Calculated properties

Within SevenNet-l3i5 (machine-learned potential), Al7P6Sb (R3m) (remark: without LO-TO splitting) is found to have a top zone-centre optical mode of 412 1/cm.